Calculations on VMoF6 (R-3) with HISS (remark: doubtful) yield a harmonic mean of the directional hole effective masses of 7.412 m0.

Calculations on cubic Rb2AgAlI6 (#225) with PBEsol+D3(BJ) (remark: without LO-TO splitting) yield a maximum zone-center phonon frequency (no LO-TO splitting) of 251 cm^-1.

With PET-OMat-S (machine-learned potential), we obtain for monoclinic Cu2CdSnSTe3 (#8) a bulk modulus B of 47 GPa.

Calculations on Al4BAs4Sb (R3m) with PBEsol yield a frequency of the lowest Γ-point optical mode (negative values denote imaginary frequencies) of 41.01 cm^-1.

With LDA, we obtain for rhombohedral AlBN2 (#160) (at 6 GPa) a calculated VBM–CBM gap of 3.1 eV.

Calculations on orthorhombic Ti3Cu (#71) with PBEsol+DMFT yield a calculated VBM–CBM gap of 0.0 eV.

With OFR2, we obtain for hexagonal YAgSi (#189) a mean density of states in a window of roughly ±0.2 eV centred on EF of 0.143 states/eV per atom.

With PBEsol, we obtain for ReO3-type CaHfF6 a calculated VBM–CBM gap of 7.5 eV.

With PBEsol, we obtain for NaAgGa2S2Te2 (C2) a heat of formation of -0.5 eV per atom.

With HISS, we obtain for tetragonal PtPdSi4 (#123) (at 15 GPa) (remark: without LO-TO splitting) a maximum zone-center phonon frequency (no LO-TO splitting) of 486 cm^-1.

Calculations on tetragonal TaIrRhZn (#119) with PET-OMat-S (machine-learned potential) (remark: without LO-TO splitting) yield a maximum zone-center phonon frequency (no LO-TO splitting) of 192 cm^-1.

Calculations on CuGe4SSe4 (R3m) with PBEsol yield a mean density of states in a window of roughly ±0.2 eV centred on EF of 0.337 states/eV per atom.

With HSEsol, we obtain for cubic NiAlGe (#216) (+2.4% uniaxial strain along [110]) a calculated VBM–CBM gap of 0.0 eV.

With HSE06, we obtain for InGaAl3Sb5 (Imm2) a frequency of the lowest Γ-point optical mode (negative values denote imaginary frequencies) of 42.69 cm^-1.

With LDA, we obtain for monoclinic K2CaZrS4 (#10) a harmonic mean of the directional hole effective masses of 0.508 m0, a GH of 33.36 GPa, a Young's modulus E in the Hill approximation of 82.23 GPa, an isotropic Poisson ratio (VRH) of 0.232 and a speed of sound (longitudinal, polycrystalline) of 5.622 km s⁻¹.

With r2SCAN, we obtain for orthorhombic BaCdAu2Zn (#22) a unit cell dimension a of 6.342 angstrom, a b-axis lattice constant of 6.344 angstrom, a lattice parameter c of 12.15 angstrom, a mass per unit volume of 9.631 g/cm^3 and a mean nearest-neighbour (NN) spacing of 2.905 angstrom.